Simulation summary

Q: What does r2SCAN give for Si: silicon with 4 O added and 1 Si removed, structure bcf387?
A: The energy from the start is -1.63 eV.